Q: What does rev-vdW-DF2 give for an overlayer of chlorine adatoms on the ZrSi₂(021) slab terminated by Si (bulk axes c < a < b) (0.92 nm² of surface per periodic cell)?
A: The work function (5.5 per nm²) is 4.90 eV, the mean Bader charge per adsorbate (5.5 per nm²) is -0.70 e, the work function (6.6 per nm²) is 5.03 eV and the mean Bader charge per adsorbate (6.6 per nm²) is -0.69 e.

Task: estimate the RPBE on rescaled r²SCAN geometries result for a free-standing 0.61 nm diameter [110] nanowire of NbAs (I4₁md, No. 109) (wire stoichiometry Nb₄As₄, 8 atoms in the 1D unit cell) (remark: this method missed its lab check on elements' work functions; partly reconstructed from the ideal cut).
Answer: work function 4.18 eV

Q: What does rev-vdW-DF2 give for an adsorption layer of CO on the (10-11) facet of epsilon-phase TaN with nitrogen termination (1.12 nm² of surface per periodic cell)?
A: The work function (0.9 per nm²) is 4.53 eV, the mean Bader charge per adsorbate (0.9 per nm²) is -1.41 e, the work function (3.6 per nm²) is 5.48 eV, the mean Bader charge per adsorbate (3.6 per nm²) is -0.45 e, the work function (5.4 per nm²) is 5.60 eV and the mean Bader charge per adsorbate (5.4 per nm²) is -0.47 e.

Task: estimate the rev-vdW-DF2 result for SiCl-covered Ru(0001) (1.02 nm² of surface per periodic cell).
Answer: work function (1.0 per nm²) 5.41 eV, mean Bader charge per adsorbate (1.0 per nm²) 0.38 e, work function (3.9 per nm²) 5.31 eV, mean Bader charge per adsorbate (3.9 per nm²) 0.44 e, work function (5.9 per nm²) 5.21 eV and mean Bader charge per adsorbate (5.9 per nm²) 0.45 e

Task: estimate the rev-vdW-DF2 result for the SiF adsorbate layer on the mixed Ni–Si termination of NiSi(010) (axis convention b < a < c) (1.16 nm² of surface per periodic cell) (remark: the surface itself rearranges; at best metastable in rev-vdW-DF2; a forced packing, past saturation).
Answer: work function (13.9 per nm²) 6.78 eV and mean Bader charge per adsorbate (13.9 per nm²) 0.13 e

Q: What does rev-vdW-DF2 give for Al(CH₃)-covered Mo(321) (1.11 nm² of surface per periodic cell)?
A: The work function (10.8 per nm²) is 4.32 eV, the mean Bader charge per adsorbate (10.8 per nm²) is 0.37 e, the work function (11.7 per nm²) is 4.33 eV, the mean Bader charge per adsorbate (11.7 per nm²) is 0.35 e, the work function (12.6 per nm²) is 4.34 eV and the mean Bader charge per adsorbate (12.6 per nm²) is 0.36 e.

Task: estimate the RPBE//r²SCAN+rVV10 result for initially bare RuAl(110), after adsorbing 1.0 O per nm² (1.00 nm² cell) (remark: r2SCAN+rVV10 missed its lab check on level shifts; r2SCAN+rVV10's magnetism here may be an artefact).
Answer: work function 4.70 eV and change in work function from the unmodified surface 0.12 eV

Task: estimate the DFT (r2SCAN) result for a free-standing 2.22 nm thick (111) film of Ir (Fm-3m, No. 225) (10 monolayers) (remark: this method missed its lab check on elements' work functions).
Answer: work function 5.54 eV